Simulation summary

LDA predicts that wurtzite Ga$_{0.75}$Sc$_{0.25}$N with 4.17% In on the cation sublattice (fully relaxed, single Ga$_{34}$Sc$_{12}$In$_2$N$_{48}$ SQS, single domain) (remark: not checked against measurements) has an elastic stiffness constant C$_{11}$ of 297 GPa, an elastic stiffness constant C$_{12}$ of 144 GPa, an elastic stiffness constant C$_{13}$ of 124 GPa, an elastic stiffness constant C$_{33}$ of 264 GPa and an elastic stiffness constant C$_{44}$ of 77 GPa.
HISS gives interstitial H in amorphous In-Ga-Zn oxide (In:Ga:Zn = 2:1:3) (mean over samples) (remark: a learned potential made the glass; the activation energy is too high, to judge by measurements) an activation energy for long-range migration out of the deepest trap site, charge +1 of 1.46 eV.
GGA-PBEsol predicts that Al$_5$Mo (No. 167) (r²SCAN geometry) has a ρ₀λ product along a (constant mean free path approximation) of 22.3 ×10⁻¹⁶ Ω m², a resistivity–mean free path product for transport along c, constant-λ approximation of 19.8 ×10⁻¹⁶ Ω m² and a ρλ product (constant mean free path, from the direction-averaged conductivity) of 21.4 ×10⁻¹⁶ Ω m².
r2SCAN+rVV10 gives the reaction O-H* + HfCpCl3 → O-HfCl3* + CpH (HfCpCl3 = trichloro(cyclopentadienyl)hafnium) at a full inhibitor layer of bis(dimethylamino)dimethylsilane (bound by SiMe2(NMe2)2 + H* → SiC4H12N* + C2H7N; 2.1 per nm²) on a-SiO$_2$ slab with 4.1 surface OH per nm² (1.45 nm² periodic slab model) (remark: an unconfirmed saddle; one patch of a glass that a learned potential made; the slab has a lower form) a reacting H–C bond distance at the saddle point of 1.36 Å, a reacting Hf–O bond distance at the saddle point of 2.18 Å, a reacting O–H bond distance at the saddle point of 1.29 Å, a shortest of the 5 reacting Hf–C distances at the transition state of 2.51 Å and a longest of the 5 reacting Hf–C distances at the transition state of 3.46 Å.
LDA on r2SCAN+rVV10 geometries predicts that Ti dopant on the Al sublattice at the (11-20)-plane 180° domain wall in wurtzite AlN (armchair polarity inversion boundary, +1 charge state, one defect for every 107 Å² of boundary) (remark: not checked against measurements; uncorrected for its images' field, which can attract the wall) has a domain-wall binding energy of the defect (positive = bound) of 0.096 eV and an abs(E$_{domain}$ 1 − E$_{domain}$ 2) of the defect of 0.000 eV.
r2SCAN+rVV10 predicts that wurtzite AlN with B on 16.7% of the cation sites ((0001) film at -3% biaxial strain, one quasi-random Al40B8N48 cell, uniform polarization reversal through the layered hexagonal structure) has a spontaneous polarisation along c, taken as half the switched charge of 156.3 μC/cm², a mean anion displacement between the two polarization states, relative to the cations of 1.233 Å and an effective anion charge averaged over the switching path of -2.90 e.
GGA-PBEsol gives zinc blende Al0.67Sc0.33N with Lu on 8.33% of the cation sites (stress-free, one quasi-random Al28Sc16Lu4N48 cell) (remark: not checked against measurements) a unit-cell dimension a of 4.590 Å.
r²SCAN gives a fluorine interstitial in CoSi (No. 198) (energetically preferred site, F with 2 Si and 2 Co neighbors) a net Bader charge of fluorine of -0.96 e and a F Bader volume of 7.6 Å3.
LAK on r2SCAN geometries predicts that In$_2$O$_3$:Ti (Ia-3, [Ti] = 9.5×10²⁰ cm⁻³, 3.12% of In sites) (ordered array of neutral impurities, 6 nearest-neighbor O, pure host's r2SCAN lattice, local symmetry 2, spin-orbit coupling neglected) (remark: not checked against measurements; another form is close in energy, and other methods may prefer it) has a height of the Fermi level above the conduction band bottom of 1.120 eV.
harmonic transition-state theory on optB88-vdW//rev-vdW-DF2 predicts that decomposition of adsorbed CH$_2$CH to adsorbed CH$_2$ and adsorbed CH on the W(110) surface (remark: the same calculation in rev-vdW-DF2 missed its lab check on barriers) has a log10 of the forward rate constant in s⁻¹ at 200 °C of 4.8, a log10 of the forward rate constant in s⁻¹ at 300 °C of 6.3, a log10 of the forward rate constant in s⁻¹ at 400 °C of 7.4 and a 300 °C reverse rate constant per site at unit coverages, log10(k/s⁻¹) of -0.2.
r2SCAN on r2SCAN+rVV10 geometries predicts that a C atom (in CO; bonded to O, and to Ir of the surface; one of 2 alike) of reacted Mo(CO)6 (split into C4MoO4 (on Ir) and 2 × CO (on Ir)) on pristine iridium (111) substrate (areal coverage of 0.98 per square nanometer) (remark: other products may be lower) has a ground-state Bader charge of C of 1.00 e, a Bader atomic charge q(C) in the core-hole final state, hole charge counted of 0.32 e, a Bader electrons gained by the adsorbate upon core-hole creation (overestimates the charge transfer) of 1.13 and a range of initial-state C 1s core-level shifts among like atoms (max − min) of 0.12 eV.
r²SCAN gives heavily doped Ge (Fd-3m) with As substituting for 1.85% of the host atoms (8.1×10²⁰ cm⁻³) (non-SOC calculation, ordered array of neutral impurities, host at its undoped r2SCAN lattice constants, conduction band edge defined at L) (remark: not checked against measurements) a VBM shift upon doping, with host-core alignment of -0.067 eV, a spectral weight retained by the valence band edge of 99 %, a projection of the VBM state onto As of 1.5 %, a change in CBM energy due to doping, with the host atom cores as reference of -0.122 eV, a remaining spectral weight at the bottom of the conduction band of 92 % and an As contribution to the conduction band minimum of 4.9 %.
r2SCAN+rVV10//rev-vdW-DF2 gives the reaction OSiO* → SiO* + O* on Al/Co-terminated CoAl(110) (remark: not checked against measurements; the slab's lower magnetic state isn't used) an energy change of the surface reaction, each species adsorbed on its own of 0.01 eV.
r2SCAN+rVV10 on rescaled r2SCAN geometries gives B trapped at a vacancy in Pt (No. 225) (B coordinated by 5 Pt, vacancy formation energy included, relative to α-rhombohedral boron) (remark: not checked against measurements; run without spin, though r2SCAN would give the crystal moments) a solution energy without ZPE correction of 0.22 eV.
HSE06 (relaxed in HSE06) + transition-state theory with r2SCAN prefactors predicts that oxygen vacancy in amorphous In–Ga–O (In:Ga = 3:1) (180-atom model no. 4) (remark: a learned potential made the glass; not checked against measurements; the highest saddle's energy is only estimated; corrected for the glass's own relaxation; a lower path may be missing) has a log10 D (cm²/s) at 100 °C, q = +2 of -17.4, a log10 D (cm²/s) at 200 °C, q = +2 of -14.1, a log10 D (cm²/s) at 300 °C, q = +2 of -11.9 and a log10 D (cm²/s) at 400 °C, q = +2 of -10.4.
HSE06 ΔSCF on r2SCAN geometries gives an O atom (of a hydroxyl; neighbours Zn at 1.99 Å (which has 4 O), Ga at 2.05 Å (5 O), In at 2.24 Å (4 O); H at 0.977 Å; 0.98 Å from the defect) at interstitial H (charge -1; as a hydroxyl; nearest metals Ga at 2.3 Å, In at 2.4 Å, In at 2.4 Å, Zn at 2.5 Å and Ga at 2.5 Å) in amorphous phase of In-Ga-Zn-O with 2:2:1 cation stoichiometry (remark: a learned potential made the glass; it may ionize in a larger cell; metals trap two of the electrons, and in HSE06 such forms are almost never as stable as charge +1; without the cell's charged background, about 0.2 eV higher per unit of positive charge) an O 1s XPS binding energy shift vs. the mean over O atoms in the defect-free film of 0.93 eV.
r2SCAN+rVV10 predicts that a short-circuited metal-insulator-metal stack (metal: Rh(111), insulator: wurtzite Al$_{0.67}$Sc$_{0.33}$N(0001)) (8 cation planes thick, ordered alloy with zigzag chains of the rarer cation, fcc Rh strained to fit the film, abrupt single-domain model, at the interface that the polarization points toward) (remark: not checked against measurements) has a d(outermost film cations–first electrode plane) of 2.40 Å, a buckling of the interfacial electrode plane of 0.28 Å, an area-normalized Bader charge of the adjacent half-electrode of -4.73 e/nm², an average Bader charge of the film's outermost N atoms of -2.18 e and a greatest out-of-plane protrusion of the film's N atoms past its interfacial cation layer of -0.37 Å.
HSE06 on r2SCAN geometries predicts that an O atom (of a hydroxyl; neighbours Zn at 2.01 Å (which has 4 O), In at 2.13 Å (6 O), In at 2.63 Å (5 O); H at 0.973 Å; 0.97 Å from the defect) at interstitial H (charge -1; as a hydroxyl; nearest metals In at 2.5 Å, Zn at 2.7 Å, In at 2.7 Å, In at 2.8 Å and In at 3.1 Å) in amorphous phase of In-Ga-Zn-O with 3:1:1 cation stoichiometry (remark: such values missed their lab check; a learned potential made the glass; it may ionize in a larger cell; metals trap two of the electrons, and in HSE06 such forms are almost never as stable as charge +1; includes a lasting rearrangement of the glass) has a ¹⁷O quadrupolar coupling constant C_Q of -6.67 MHz and a quadrupolar asymmetry parameter η$_Q$ of 0.83.
PW6B95-D3(BJ)//ωB97X-D3(BJ) gives an intermediate in the insertion channel leading to Ti(SiH$_2$Br)Br$_3$ in the gas-phase TiBr$_4$ + SiH$_2$ reaction (singlet, both breaking and forming bonds present, off the reaction path) (remark: not checked against measurements) a H(298 K) − ΣH(free reactants, 298 K) of -133.9 kJ/mol.
DD-r2SCAN + one-dimensional multiphonon theory with HSE06 coupling predicts that hafnium-site gallium in HfZrO$_4$ (No. 7) (spin state with total moment 0 μB for defect charge -1 and 1 μB for defect charge -2) (remark: one charge is never the lowest (negative U); from an extrapolated curve; such values missed their lab check badly, and real capture can be far faster) has a direct non-radiative multiphonon capture cross-section for electrons at room temperature, defect initially in charge state -1 of 5.4e-19 cm².
PBEsol on HSE06 geometries gives a Si dangling bond (backed by two Si and one Ge) (charge 0; spin moment 1 μB; 0.9 Å into the Si0.75Ge0.25 from the interface; nearest its centre are Si at 0.0 Å, Si at 2.3 Å and Si at 2.3 Å) in a stack of SiO$_2$ on strained Si$_{0.75}$Ge$_{0.25}$(110) lattice-matched in plane to Si (remark: atoms' shifts narrowly missed their lab check; one small model of the interface) an average initial-state Si 2p BE shift due to the defect for 2 atoms 3.6 Å from its center of -0.01 eV, an average initial-state Si 2p BE shift due to the defect for 2 atoms 3.7 Å from its center of 0.01 eV, an average initial-state O 1s BE shift due to the defect for 3 atoms 3.8 Å from its center of -0.01 eV and an average initial-state Si 2p BE shift due to the defect for 2 atoms 3.8 Å from its center of 0.01 eV.
r2SCAN+rVV10 gives lone palladium atom on a free-standing one-layer 1H-MoTe$_2$ membrane with one missing Te atom in the top face (remark: not checked against measurements) a crossing barrier from the upper face to the lower face, with the landed adatom as initial state of 3.28 eV and a penetration barrier from below, relative to the landing site of 1.29 eV.
PBEsol on rescaled r2SCAN geometries predicts that a free-standing 0.78 nm thick (111) film of RuAl (No. 221) (conduction along [1-21] at 300 K, 9 layers of atoms, each face ending in aluminum) (remark: not checked against measurements) has a ballistic conductance per unit width of 5.34 G₀/nm, a ballistic conductance per unit cross-sectional area of 0.535 ×10¹⁵ S/m², a bulk-normalized ballistic conductance per area of 0.389 and a σ/σ$_{bulk}$ (same constant τ) of 0.194.
LAK on r2SCAN geometries predicts that an O atom (bonded to 1 In and 2 Ga; to 2 In and 2 Ga without the defect; 3.99 Å from the defect) at interstitial H (charge +1; as a hydroxyl; nearest metals Ga at 2.5 Å, Ga at 2.7 Å, In at 2.7 Å, In at 2.7 Å and Ga at 2.8 Å) in amorphous indium-gallium oxide (1:1 In:Ga) (remark: such values missed their lab check; a learned potential made the glass) has a ¹⁷O quadrupolar coupling constant C_Q of 4.85 MHz.
ωB97X-D3(BJ) gives the gas-phase ligand exchange Cu(dmap)2 + AlH3 → CuH(dmap) + AlH2(dmap) (dmap: 1-dimethylamino-2-propoxide) an entropy of reaction at 298 K and 1 bar of 40.5 J/(mol K) and a change in zero-point energy on reaction of 8.7 kJ/mol.
CCSD(T)//ωB97X-D3(BJ) predicts that the gas-phase ion-pair formation e⁻ + InMe(NH3) → In(NH3)⁺ + CH3⁻ + e⁻ (remark: not checked against measurements) has a reaction threshold energy from thermochemistry at 0 K of 7.13 eV.
RPBE//rev-vdW-DF2 predicts that the reaction Ni(Me-amd)* + H* → Ni* + HMe-amd* on Ni/Si-terminated NiSi(111) (HMe-amd: N,N'-dimethylacetamidine, Me-amd: N,N'-dimethylacetamidinate) (remark: this method puts whole depositions too far uphill) has an energy change of the surface reaction, each species adsorbed on its own of 0.63 eV.
r2SCAN+rVV10 predicts that the reaction O-H* + HfCp(NMe2)3 → O-Hf(C5H5)(NMe2)2* + HNMe2 (HfCp(NMe2)3 = (cyclopentadienyl)tris(dimethylamido)hafnium) at a full inhibitor layer of butylamine (bound by BuNH2 + OH* → C4H10N* + H2O; 4.2 per nm²), less one molecule per cell, on amorphous HfO2 with 6.7 OH per nm² (1.19 nm² cell) (remark: not checked against measurements; a surface atom is drawn up, over an unknown barrier; one patch of a glass that a learned potential made; the separated products may be too high) has an overall reaction energy, separated reactants to separated products of 0.09 eV.
r²SCAN gives Mn at the metal/ceramic-type coincidence boundary joining Cu(111) to the Si-terminated (111) face of 3C-SiC (substitutional at the Cu site under greatest compression, 0.72 nm² per solute, 13:9 supercell matching, rotation 13.9°, in-plane strain in SiC of -1.4% and -1.4%) (remark: not checked against measurements; an idealized interface, with no sites tried inside the SiC) an E$_{seg}$ vs. substitutional solute in bulk Cu (E$_{seg}$ < 0: segregation favored) of 0.03 eV.
r2SCAN-D4//ωB97X-D3(BJ) gives the gas-phase dissociative ionization e⁻ + AuMe3(PMe3) → AuMe2(PMe3) + CH3⁺ + 2 e⁻ (remark: not checked against measurements) a reaction threshold energy from thermochemistry at 0 K of 12.42 eV.
rev-vdW-DF2 predicts that the reaction step from MoO$_2$Br$_2$* and Si(CH$_3$)$_3$* to MoO$_2$Br* and SiBr(CH$_3$)$_3$* on the Mo(110) facet (remark: this method puts whole depositions too far uphill) has an energy change of the surface reaction, each species adsorbed on its own of 1.54 eV.
HSE gives GaN (wurtzite), Mg content 12.5% and Ti content 12.5% of cation sites (fully relaxed, single Ga$_{36}$Mg$_6$Ti$_6$N$_{48}$ SQS) (remark: the same calculation in r2SCAN+rVV10 missed its lab check) a high-frequency relative permittivity ε$_∞$ perpendicular to c of 5.32 and an electronic dielectric constant along [0001] of 5.52.